Computed values

At the rev-vdW-DF2 level, CH₃CH(CH₃)NH₂* on Al/Ni-terminated NiAl(110) shows a shortest bond from adsorbate N to surface Al of 2.09 Å, a C-C bond length within the adsorbate of 1.52 Å and a C-N bond length within the adsorbate of 1.50 Å.